formula, space group, case, functional, remark, result
CV2(001), Pbcn, slab thickness = 10.0 Å, GGA-PBEsol, -, surface energy σ 3.53 J/m^2
In5AlAs6(10-10), P31m, slab thickness = 19.1 Å, LDA, -, calculated VBM–CBM gap 0.45 eV
MgTa2N4, Cmcm, "carbon substitutional on nitrogen (next to 2 Mg and 2 Ta), 1-in-24 replacement", HSE, -, calculated largest E_g near the Fermi energy 1.127 eV; calculated E_gap (HOMO-LUMO) 1.127 eV; net magnetic moment of the simulation cell (spin only) 1 μ_B; max. atomic spin moment m_s 0.466 μ_B
Zr3Ti3Ge2P, P-62m, -, optB86b-vdW, -, density of states within about 0.4 eV of the Fermi energy 0.518 states/eV per atom
W2Mo, C2/m, "Ta substituting for W (next to 6 Mo and 2 W), 1 in 16", r²SCAN, -, density of states within about 0.4 eV of the Fermi energy 0.441 states/eV per atom
Sc3Cu4Si4, C2/m, "neutral Si vacancy (3-fold site), 33-atom cell, from the pure elements", GGA-PBEsol, -, E_form 3.10 eV
KAsSeO6(11-20), P312, slab thickness = 4.8 Å, HSE, -, average nearest-neighbor distance 1.788 angstrom; height difference between the highest and lowest nuclei in the film 4.136 angstrom; minimum atomic pair distance r_min 1.604 angstrom
In2MnZr2S6(010), C2/m, slab thickness = 10.9 Å, HISS, not the ground state, EA 4.11 eV
PdFeOTe, P4/nmm, -, r²SCAN, -, density of states within about 0.2 eV of the Fermi energy 0.582 states/eV per atom; spin polarisation near the Fermi level -20.34 %; max. atomic spin moment m_s 3.475 μ_B
ScAl3N4, P-43m, -, PET-OMat-S (machine-learned potential), -, Debye temperature derived from elastic moduli 741.5 K
Cd4HgS4Se(010), Imm2, slab thickness = 8.3 Å, TASK, -, ionization potential 5.81 eV
HfPd12In3, P4/mmm, "Pt substituting for Pd (site 2 of 5), 1 in 24", r²SCAN, -, density of states within about 0.4 eV of the Fermi energy 0.590 states/eV per atom
Ga2SnTe(110), I-42d, slab thickness = 6.5 Å, HISS+SOC, -, ionization potential 4.86 eV
Y5InAl4, P4/mmm, "neutral aluminum monovacancy (site 1 of 2), 40-atom supercell, elemental reference states", r²SCAN, -, E_form 1.03 eV
MgNi2In, P4/mmm, "neutral nickel monovacancy, periodic cell with 32 atoms", HSE, -, density of states within about 0.4 eV of the Fermi energy 0.387 states/eV per atom
Ru2CoAl3, P-3m1, -, GGA-PBEsol, -, density of states within about 0.2 eV of the Fermi energy 0.727 states/eV per atom
Sn2TeSe6, -, two-dimensional crystal, HSE, -, lattice constant a 3.861 angstrom; b 20.02 angstrom; thickness between the outermost atoms 3.245 angstrom
Mg14ZrAl, Amm2, "lead substitutional on magnesium (site 5 of 7), 1-in-28 replacement", GGA-PBEsol, -, substitution energy E_sub -0.23 eV
Ca2AgCu2(010), C2/c, slab thickness = 11.1 Å, r²SCAN+D3(BJ), -, surface energy σ 1.06 J/m^2
In2VO5(001), Cmcm, slab thickness = 5.1 Å, GGA-PBEsol, -, work function Φ 3.42 eV
CdSnP2 chalcopyrite, -, "nickel substitutional on tin, 1-in-8 replacement", LDA, -, substitution energy E_sub 1.28 eV
Hf3Zr2Ge3, P63/mcm, "indium substitutional on germanium, 1-in-12 replacement", rev-vdW-DF2, -, density of states within about 0.4 eV of the Fermi energy 0.517 states/eV per atom
NbWSi3C5, P3m1, "neutral niobium monovacancy, periodic cell with 40 atoms", r²SCAN+SOC, -, density of states within about 0.4 eV of the Fermi energy 0.229 states/eV per atom
BaSi2, P6/mmm, "europium substitutional on barium, 1-in-12 replacement", GGA-PBEsol, -, lattice constant a 4.087 angstrom; unit-cell edge length c 4.934 angstrom; average nearest-neighbor distance at the 12-coordinate dopant site 3.348 angstrom; volume change per atom -1.359 %
V4C2Si, Cmcm, "neutral vanadium monovacancy (3-fold site), 42-atom supercell, elemental reference states", MACE-MPA-0 (machine-learned potential), -, E_form 3.16 eV
Y4Zn3Ga, R-3m, -, rVV10, -, density of states within about 0.4 eV of the Fermi energy 0.835 states/eV per atom
Sr3V2AsO7, Cm, mid pair, r²SCAN+D3(BJ)-ATM, doubtful: the reference from which the result counts may be unsound, energy change ΔE on forming the pair from isolated defects -0.545 eV
Ti4ZnGeC2, P-6m2, "(11-20) surface, 4.6 Å film", HSE, doubtful: it includes the strain energy of another functional's geometry, surface energy σ 2.44 J/m^2
BaSrCuGe, -, "(11-20) slab, approximately 9 Å thick, indexed in the ordered unit cell, with Li on the outermost Ba sites", SOGGA, doubtful, magnetic moment 0.04 μB per atom
Au2SnBi, P-6m2, "(11-20) surface, 4.5 Å film", HSE, -, calculated VBM–CBM gap 0.00 eV
cubic In2Ge2O7, -, "rhenium substitutional on germanium, 1-in-8 replacement", r²SCAN+D3(BJ)-ATM, -, net magnetic moment of the simulation cell (spin only) 2.999 μ_B
Hg3ZnSeTe3, R3m, "bismuth substitutional on tellurium (next to 4 Hg), 1-in-12 replacement", SOGGA11, "doubtful: the moment doesn't fit the electron count, so bands are partly filled on this k-mesh", calculated E_gap (HOMO-LUMO) 0.000 eV